First-principles data

The (112̄0) surface plane of sodium lanthanum oxide (NaLaO₂) (R3̄m, No. 166) (film thickness 5.4 Å) was studied in HSE06@PBE, where its ionization energy equals 4.44 eV.
A sheet of AlBN2 was studied in HSE06, where its ionization energy equals 6.14 eV.